compound, symmetry, case, method, calculated band gap [eV]
orthorhombic FeHSn, Pmma, -, HISS, 0.00
monoclinic AgSbSn2, P2/m, "P2/m ordering, 67% unlike pairs", r2SCAN meta-GGA, 0.00
tetragonal Ag5Cl4H, I4/mmm, same cell size and shape as Na5HCl4, GW (G₀W₀@r²SCAN), 1.71
monoclinic Br2GeI, C2/m, at 3 GPa, evGW0@r²SCAN, 4.20